| compound | space group | case | theory | remark | result | experiment |
|---|---|---|---|---|---|---|
| Cs3K3H4F2 | C2 | - | BEEF-vdW | doubtful | hole effective mass mh* harmonically averaged over directions 1.465 m0 | - |
| MgPbSn2Te4 | Pmm2, orthorhombic | - | DFT (r2SCAN) | - | ΔHf -0.47 eV per atom | - |
| HfSbSc | P4/nmm, tetragonal | - | DFT (PBEsol) | - | elastic stiffness c33 182.7 GPa; elastic stiffness c44 36.20 GPa; Poisson's ratio (Hill) 0.323; aggregate compressional wave velocity VP 4.140 km s⁻¹; transverse acoustic velocity vT in polycrystalline form 2.118 km s⁻¹; Debye temperature derived from elastic moduli 251.5 K | - |
| NiS2 | P63mc, hexagonal | -3.6% uniaxial strain along [11-20] | optB86b-vdW | - | DOS near EF (about ±0.2 eV) 0.380 states/eV per atom | - |
| S8SnTa2W | Cm, monoclinic | - | r2SCAN+D3(BJ) | - | V/N 19.9 A^3/atom | - |
| AgAuGa2Se4 | I-4, tetragonal | - | hybrid DFT (HSE06) | - | lattice parameter along the a axis 5.962 Å; lattice constant c 11.17 Å; density ρ 6.359 g/cm3; average nearest-neighbor distance 2.480 Å; distance from silver to the closest atom in its first coordination shell 2.649 Å; longest center-to-vertex distance in the Ag coordination polyhedron 2.649 Å | - |
| SSnSr3 | Pm-3m, cubic | - | hybrid DFT (HSE06) | - | calculated minimum vertical band gap 0.406 eV | - |
| Al3As3InSb | P3m1, trigonal | - | hybrid DFT (HSE06) | - | calculated minimum vertical band gap 1.165 eV; hole effective mass mh* harmonically averaged over directions 0.242 m0 | - |
| Ga3Zr | I4/mmm, tetragonal | - | DFT (r2SCAN) | - | elastic stiffness c13 49.95 GPa; elastic stiffness c33 202.6 GPa; elastic stiffness c44 83.33 GPa; Poisson's ratio (Hill) 0.200; aggregate compressional wave velocity VP 5.500 km s⁻¹; transverse acoustic velocity vT in polycrystalline form 3.369 km s⁻¹ | - |
| CaTiCl6 | R-3 | - | SCAN+rVV10 | - | ΔHf -2.18 eV per atom | - |
| CoPt7 | I4/mmm, tetragonal | +0.8% biaxial strain in the (001) plane | SevenNet-0 (machine-learned potential) | - | V/N 15.3 A^3/atom | - |
| CaCu3Si2 | P6/mmm, hexagonal | - | DFT (r2SCAN) | - | incompressibility 103 GPa | - |
| CdPd2Pt5 | I4/mmm, tetragonal | - | r2SCAN+SOC | - | DOS near EF (about ±0.2 eV) 1.110 states/eV per atom | - |
| GeSe2 | I-42d, tetragonal | - | DFT (PBEsol) | - | calculated minimum vertical band gap 1.620 eV | GeSe2 (P21/c): band gap 2.5 eV (crystalline) |
| YBiO4 | I41/amd | on the lattice of YVO4 | DD-r2SCANH | - | calculated electronic band gap 3.12 eV | - |
| CaO8SrZr3 | Cm, monoclinic | - | hybrid DFT (HSE06) | doubtful | hole effective mass mh* harmonically averaged over directions 2.057 m0 | - |